Simulation summary

reaction Mo(CH2CHCH2)Cp(CO)2* → Mo(CH2CHCH2)(CO)2* + (Cp)* on Mo(321) precovered with 1.8 (Cp) per nm², 1.67 nm² cell; RPBE//rev-vdW-DF2 (remark: the barrier may be far too high, as the path may not begin at the reactant's lowest pose; a lower path, on which other bonds change too, may exist; the clean surface was searched harder than the layer; only an estimate, as no saddle converged); transition-state energy relative to that on the clean surface, both referenced to the gas phase: 5.49 eV
monoclinic ZrO2 [P21/c], Ga on Zr's site next to Ge on Zr's site, in its lowest form at each charge; r²SCAN (remark: not checked against measurements); relaxation volume at charge -3, Fermi level at the top of the valence band: 10.8 Å3; relaxation volume of the defect with charge -3, electron chemical potential at the CBM: 10.4 Å3; strain derivative of the defect formation energy, dE_f/dε, for biaxial tension in the (001) plane, q = -3, EF at the VBM: -83 meV/%; dE_f/dε (uniaxial stress ∥ [100], tensile ε > 0, q = -3, EF = E_VBM): -149 meV/%
a shorted capacitor of polar (Pca21) HfO2 (001) between Mo(110) electrodes, 8 cation planes thick, bcc Mo strained to fit the film, abrupt single-domain model, polarization counted from cubic fluorite, with 1/2 O removed and 1/2 N added for each outermost cation at its top interface, polarized toward the top interface, at the interface that the polarization points toward; r2SCAN+rVV10 (remark: not checked against measurements; the film reconstructed here); greatest out-of-plane protrusion of the film's O atoms past its interfacial cation layer: 0.86 angstrom
bixbyite In₂O₃(111) ALD starting surface with 3.4 bridging hydroxyls (OH) per nm², reaction O-InMe2* + O3 → O-InMe(OOOMe)* (oxidant's insertion; following O-H* + InMe3 → O-InMe2* + CH4; the grafted In is bonded to one O and one OH of the surface), 1.78 nm² cell; ωB97M-V//r2SCAN+rVV10 (remark: not checked against measurements; a barrierless path may exist; one determinant describes ozone poorly; the saddle may be that of another motion; the surface has already gained unpaired spins); barrier height referenced to the adsorbed state: 0.14 eV
vacant Si site near the interface between a SiO₂ overlayer and Si₀.₇₅Ge₀.₂₅(110) constrained to the in-plane lattice of Si, 0.8 Å into the Si0.75Ge0.25 from interface 1, at a site bonded to 1 O + 3 Si; HISS (remark: one site in one model; one charge is only metastable; includes a wider rearrangement of the stack; the same calculation in HSE06 missed its lab check); defect transition level (-1/-2) above EV of Si₀.₇₅Ge₀.₂₅: 1.59 eV
SiO₂/GaN (polar faces), N atom (bonded to 1 Si at 1.88 Å and 3 Ga at 1.89 to 1.97 Å; bonded to the added Si; 1.6 Å into the GaN from the interface at the Ga face (0001) of GaN) at a Ga dangling bond (backed by three N) with Si in place of the Ga (charge 0; 0.6 Å into the GaN from the interface at the Ga face (0001) of GaN) in a stack; r2SCAN ΔSCF on HSE06 geometries (remark: atoms' shifts narrowly missed their lab check; one small model of the interface); N 1s core-level shift relative to the mean binding energy inside defect-free GaN: -0.38 eV
amorphous indium gallium zinc oxide with an atomic ratio of In:Ga:Zn = 2:1:2, O atom (bonded to 3 In and 1 Zn; 3.71 Å from the defect) at an O vacancy holding two H (charge 0; as two H on metals; the missing O was bonded to 3 In and 1 Zn; nearest metals In at 2.0 Å, Zn at 2.1 Å, In at 2.2 Å, In at 2.3 Å and Zn at 3.6 Å); LAK on r2SCAN geometries (remark: such values missed their lab check; a learned potential made the glass); ¹⁷O quadrupolar coupling constant C_Q: 2.03 MHz
the reaction MeCpH* → (MeCp)* + H* on Al-terminated D023-ZrAl3(110), MeCpH: 1-methylcyclopentadiene; harmonic transition-state theory on r2SCAN+rVV10//rev-vdW-DF2 (remark: the same calculation in rev-vdW-DF2 missed its lab check on barriers); log10 kf(200 °C) in s⁻¹: 6.4; log10 kf(300 °C) in s⁻¹: 7.8; log10 kf(400 °C) in s⁻¹: 8.8; log10 of the reverse reaction rate per site in s⁻¹ at unit coverages and 300 °C: 2.1; log10 of the reactive sticking coefficient at 300 °C: -0.6
alpha-Al₂O₃ [R-3c], Ca_Al-Cuᵢ pair, charge -1, spin 1/2, about C3 symmetry, nucleus: O with 4 Al at 1.80 to 2.00 Å, 4.42 Å from the atom with the most spin, mean of 3 alike; r2SCAN on HSE06 geometries (remark: this charge is never the stable one); Voronoi spin population of the atom: 0.005 electrons
amorphous oxide of In and Zn in the atomic ratio 1:1, O atom (bonded to 1 In and 3 Zn; 2.58 Å from the defect) at an O vacancy (charge +2; the missing O was bonded to 2 In and 2 Zn; nearest metals In at 2.4 Å, In at 2.7 Å, Zn at 2.7 Å, Zn at 2.7 Å and Zn at 2.7 Å); HSE06 on r2SCAN geometries (remark: such values missed their lab check; a learned potential made the glass); ¹⁷O quadrupolar coupling constant C_Q: 1.82 MHz
an adlayer of CH2CHCH2 on Al-terminated NiAl(100), 1.0 nm² cell; r2SCAN+rVV10//rev-vdW-DF2 (remark: not checked against measurements); mean energy of formation per adsorbate from CH₄(g) and H₂(g) at 1.0 per nm²: 1.59 eV; mean energy of formation per adsorbate from CH₄(g) and H₂(g) at 2.0 per nm²: 1.65 eV; mean energy of formation per adsorbate from CH₄(g) and H₂(g) at 3.0 per nm²: 1.72 eV; mean energy of formation per adsorbate from CH₄(g) and H₂(g) at 4.0 per nm²: 1.78 eV; mean energy of formation per adsorbate from CH₄(g) and H₂(g) at 5.0 per nm²: 2.17 eV; mean energy of formation per adsorbate from CH₄(g) and H₂(g) at 6.0 per nm²: 2.54 eV
VSi2 [P6222], N migration by the interstitial mechanism, at the highest saddle for diffusion within the (001) plane, N next to 3 Si and 2 V; r²SCAN; lower N vibrational frequency ħω normal to the jump path in a rigid host lattice: 69 meV; energy ħω of the higher of the two N modes transverse to the diffusion path (frozen lattice): 90 meV
TiSi₂ [Cmcm], In_Si defect, the lowest of the inequivalent sites; RPBE on r2SCAN geometries (remark: not checked against measurements); defect formation energy of dissolved In, chemical potentials fixed by bulk In and bulk Si: 1.39 eV
amorphous-phase Ta₂O₅, reaction Ta-O + HBr → Ta-Br + H-O of one molecule with one Ta-O bond, at one 2.01 Å bond picked for a low transition state, with the attacked Ta bonded to 5 O, and the leaving O to 3 Ta at angles of 100° and 141° to the bond; r2SCAN on r2SCAN+rVV10 geometries (remark: not checked against measurements; a learned potential made the glass; the search is unsure in glasses with a metal); energy of the pre-reaction complex relative to the gas-phase molecule and the bare glass: 0.76 eV
second TS in the cleavage of the Ge-N linkage of the GeF₃-NHGe(OH)₃ cluster by HF in water, modelling the surface oxide on an Ge nitride, 3 further explicit waters, etchant at 1 mol/L, associative path; at this point: H transfer; B3LYP-D4/C-PCM; Ge(central)–N(leaving) bond length: 1.887 angstrom; magnitude of the imaginary frequency ν‡: 424 cm^-1
Ge3≡Ge• dangling bond near the GeO₂/Ge(001) interface, 1.5 Å into the Ge from interface 2, total charge 0, reaction: Ge• + NH3 → Ge-NH2 + H; r²SCAN (remark: one path at one site in one model; the bonds that change differ from those named; the released atom ends up bonded, not free; an end point may not be fully relaxed; may include a change elsewhere in the stack; not checked against measurements); saddle-point energy relative to the neutral dangling bond and NH₃ at infinite separation: 1.26 eV; final-state energy relative to the isolated neutral dangling bond and gas-phase NH₃: 0.20 eV
bilayer of GaSe-type Ga2SeTe (Se-Ga-Ga-Te from the bottom) on GaSe-type Ga2SeTe (Te-Ga-Ga-Se from the bottom) in AbbA AbbA stacking, sites lettered from the bottom, anions in capitals; rev-vdW-DF2 (remark: not checked against measurements; sensitive to the choice of valence shells); sliding energy measured from the AbbA BccB registry: 81.43 meV per unit cell; spacing of the atomic planes bounding the van der Waals gap: 3.890 angstrom
hydroxylated m-HfO₂(-111) surface (OH coverage: 2.3 nm⁻² terminal, 2.3 nm⁻² bridging), band of the Hf-O stretch of OH bonded to two Hf (one mode per cell) at the reacting site after the step O-H* + MoOCl4 → O-MoOCl3* + HCl, 1.3 nm² cell; PBEsol (remark: not checked against measurements; other bonds also changed, which the equation doesn't show; the product may have lower forms; less sure, as it couples to atoms that were held); infrared intensity per cell for polarization perpendicular to the surface: 12 km/mol
4H-SiC, P_Si-Nᵢ pair, 4H polytype, charge +1, C1 symmetry, local vibrational mode: the highest of 4, mainly a stretch of C-N; r²SCAN; kinetic energy fraction of the mode localized on a C neighbor at 1.36 Å from the defect N: 0.53; mode kinetic energy fraction on the defect N: 0.47; polar angle θ of the displacement relative to c (defect N): 55 °
gas-phase protolysis WH2Cp2 + HBr → WHCp2Br + H2; ωB97M-V//ωB97X-D3(BJ) (remark: this method missed its lab check on transition metals' reaction enthalpies); ΔHr(T = 298 K): -68.3 kJ mol⁻¹; reaction Gibbs energy ΔrG at 100 °C and 1 bar: -58.9 kJ mol⁻¹; reaction Gibbs energy ΔrG at 200 °C and 1 bar: -56.5 kJ mol⁻¹; reaction Gibbs energy ΔrG at 300 °C and 1 bar: -54.2 kJ mol⁻¹; reaction Gibbs energy ΔrG at 400 °C and 1 bar: -52.0 kJ mol⁻¹
interstitial H near the interface of orthorhombic Hf0.5Zr0.5O2(100) on amorphous SiO2, 1.8 Å into the amorphous SiO2 from interface 1, bonded to 1 O at charge +1, bonded to 1 Si at charge -1; HSE06 (remark: one site in one model); net spin magnetic moment in charge state +1: 0.00 μB; nearest-neighbour distance of the H atom (H–O), q = +1: 0.973 angstrom; intrinsic atomic orbital charge, H atom, q = +1: 0.41 e
B substituting for Si near the interface between Si₄O₅N₂ and Si(001), 1.1 Å into the Si from interface 1; HSE06 (remark: one site in one model; a metastable level; this method missed its lab check); defect level (+1/0) above EV of silicon: 0.79 eV; defect level (0/-1) above EV of silicon: 0.44 eV
lone Sb adatom on pristine Si(100) (asymmetric dimers, p(2×2) periodicity); transition-state theory on rev-vdW-DF2 with r2SCAN+rVV10's prefactor (remark: the same calculation in r2SCAN+rVV10 missed its lab check on barriers; the search for paths was incomplete; the adatom is metastable, as it's lower once it enters or rearranges the surface; probably depends on the cell's size); single-path hopping rate in the second most favourable direction at 25 °C: 0.0037 s⁻¹; single-path hopping rate in the second most favourable direction at 100 °C: 3.1 s⁻¹; single-path hopping rate in the second most favourable direction at 250 °C: 6500 s⁻¹; single-path hopping rate in the second most favourable direction at 400 °C: 450000 s⁻¹
ZrO₂:Ga (Pca2₁, 12.5% cation-site substitution, 3.12% of O sites vacant for charge balance), clamped to the polar phase's (111) plane at 0% biaxial strain, in its own lowest orientation, one quasi-random Zr28Ga4O62 cell; r2SCAN+rVV10 (remark: not checked against measurements; the polar phase is strongly distorted; the best-oriented polar phase is strongly distorted); energy relative to the polar orthorhombic Pca2_1 film: -1.8 meV per formula unit